GGA-PBEsol run on Fe6CoPt (P4/mmm) finished: unit-cell parameter a = 4.042 Å, cell length c = 5.765 Å, density = 10.38 g/cc, ⟨dNN⟩ = 2.461 Å, shortest Co nearest-neighbour distance = 2.438 Å, distance from Co to its farthest first-shell neighbor = 2.438 Å
GGA-PBEsol run on Al7Ni (P-6m2, no. 187), +1.5% biaxial strain parallel to (0001) finished: unit-cell parameter a = 2.872 Å, cell length c = 17.41 Å, density = 3.305 g/cc, ⟨dNN⟩ = 2.689 Å, shortest Al nearest-neighbour distance = 2.443 Å, distance from Al to its farthest first-shell neighbor = 2.872 Å
PBE+U run on AgGdO8W2 (C2/m, no. 12) finished: unit-cell parameter a = 10.18 Å, lattice constant b = 11.02 Å, cell length c = 7.343 Å, β angle of the conventional unit cell = 127.6 degrees
GGA-PBE run on Cu2InO4Sc (P-31m, no. 162), uniaxial strain ∥ [0001]: +1.5% finished: unit-cell parameter a = 5.697 Å, cell length c = 11.76 Å, density = 5.289 g/cc, ⟨dNN⟩ = 1.943 Å, shortest O nearest-neighbour distance = 1.861 Å, distance from O to its farthest first-shell neighbor = 1.867 Å
GGA-PBEsol run on Fe3Mo3Sn2 (Amm2, no. 38), uniaxial strain ∥ [001]: -2.4% finished: unit-cell parameter a = 4.493 Å, lattice constant b = 5.561 Å, cell length c = 9.629 Å, density = 9.564 g/cc, ⟨dNN⟩ = 2.583 Å, shortest Sn nearest-neighbour distance = 2.700 Å
GGA-PBE run on InN4SbSr2 (C2/m, no. 12) finished: unit-cell parameter a = 11.78 Å, lattice constant b = 3.458 Å, cell length c = 5.964 Å, density = 6.508 g/cc, ⟨dNN⟩ = 2.341 Å, β angle of the conventional unit cell = 100.7 degrees
PBE+D3(BJ) run on HfSSe (P3m1, no. 156), 2 GPa finished: unit-cell parameter a = 3.621 Å, cell length c = 5.752 Å, density = 7.360 g/cc, ⟨dNN⟩ = 2.566 Å, shortest Hf nearest-neighbour distance = 2.522 Å, distance from Hf to its farthest first-shell neighbor = 2.654 Å
GGA-PBEsol run on C3Si2Ti (P3m1, no. 156) finished: unit-cell parameter a = 2.814 Å, cell length c = 9.352 Å, density = 3.627 g/cc, ⟨dNN⟩ = 1.844 Å, shortest C nearest-neighbour distance = 1.550 Å, distance from C to its farthest first-shell neighbor = 1.696 Å
rev-vdW-DF2 run on PdSeS (P21/c), +2% uniaxial strain along [001] finished: unit-cell parameter a = 5.783 Å, lattice constant b = 7.147 Å, cell length c = 5.766 Å, density = 6.061 g/cc, ⟨dNN⟩ = 2.303 Å, shortest S nearest-neighbour distance = 2.112 Å
GGA-PBEsol run on Li2RhScO4 (P-3m1) finished: unit-cell parameter a = 3.163 Å, cell length c = 11.03 Å, density = 3.923 g/cc, ⟨dNN⟩ = 1.842 Å
GGA-PBEsol run on Bi2GdPt2Y (R3m, no. 160) finished: unit-cell parameter a = 4.715 Å, cell length c = 23.09 Å, density = 11.82 g/cc, ⟨dNN⟩ = 2.879 Å
DFT-LDA run on GaO6Sc3 (R3, no. 146) finished: unit-cell parameter a = 5.200 Å, cell length c = 13.84 Å, density = 4.620 g/cc, ⟨dNN⟩ = 1.993 Å